Simulation summary

At the r²SCAN+rVV10 level, MoO2Cl2 adsorbed on a full inhibitor layer of aniline (bound by aniline → C6H6N* + ½ H2; 2.0 per nm²) on bare W(110) surface (lateral cell area: 1.48 nm²) shows a shortest distance from the molecule's O to the surface's W of 2.02 Å, a shortest distance from the molecule's Mo to the surface's W of 2.61 Å, a height of the precursor Mo atom above the topmost heavy atom of the undisturbed layer of -0.1 Å and a net QTAIM (Bader) charge of the adsorbed species of -1.93 e.